Computed values

With PBEsol, we obtain for EuHCl (P4/nmm) (-0.5% uniaxial strain along [110]) an average lateral strain of 0.131 %.

With PBEsol, we obtain for tetragonal MnPt₇Si₂ (I4/mmm, No. 139) (uniaxially strained by -3% along [001]) an average lateral strain of 1.115 %.

With r2SCAN, we obtain for alpha-BMo (uniaxially strained by +1% along [001]) an average lateral strain of -0.241 %.

Calculations on 1T-NbSe2 (P-3m1) (+2.4% uniaxial strain along [1-100]) with r2SCAN+D3(BJ) yield an average lateral strain of -0.500 %.

Calculations on Ta5W4Mo (P4/mmm) (-3% uniaxial strain along [110]) with r2SCAN yield an average lateral strain of 1.143 %.

Calculations on rhombohedral AlCo₂Cu₅ (R3̄m, No. 166) (uniaxially strained by -0.75% along [0001]) with PBEsol yield an average lateral strain of 0.177 %.

Calculations on M-Nb₂O₅ (uniaxially strained by +2% along [110]) with HSE06 yield an average lateral strain of -0.380 %.

Calculations on tetragonal Mg₄NiSc₅ (P4/mmm, No. 123) (uniaxially strained by -1% along [001]) with r2SCAN yield an average lateral strain of 0.355 %.

With HSE06, we obtain for stannite-type CuInMn₂Se₄ (uniaxially strained by +1% along [110]) an average lateral strain of -0.341 %.

With r2SCAN, we obtain for rhombohedral In₆O₁₂W (R3̄, No. 148) (uniaxially strained by +2.4% along [0001]) an average lateral strain of -0.765 %.

With r2SCAN, we obtain for Ti3HfCN3 (P4/mmm) (+3% uniaxial strain along [110]) an average lateral strain of -0.661 %.

Calculations on hexagonal AsC₂V₄Zn (P6̄m2, No. 187) (uniaxially strained by +1.5% along [112̄0]) with r2SCAN yield an average lateral strain of -0.363 %.

Calculations on tetragonal SeV₂ (P4/nmm, No. 129) (uniaxially strained by +2.4% along [001]) with r2SCAN+D3(BJ) yield an average lateral strain of -0.156 %.

With r2SCAN, we obtain for hexagonal Ba₂GeSnZn₂ (P6̄m2, No. 187) (uniaxially strained by -3% along [0001]) an average lateral strain of 0.769 %.

With r2SCAN, we obtain for V3Se (I-42m) (+1.5% uniaxial strain along [001]) an average lateral strain of -0.514 %.

With r2SCAN, we obtain for rhombohedral BiLaSbY (R3m, No. 160) (uniaxially strained by +1% along [112̄0]) an average lateral strain of -0.290 %.